Task: estimate the LAK result for interstitial O in an amorphous SiO2 stack with Mo(110) electrodes on both sides and 1.8 extra O per nm² (7.3 Å from the outermost electrode plane at interface 1, in a-SiO2, 8.9×10¹³ cm⁻²) (remark: one site in one model; includes another atom's leaving its site; only metastable here; a level is partly filled, so the charge isn't a whole one).
Answer: defect-induced gain in Bader electrons of the electrode -0.54 and Bader partial charge of O -1.18 e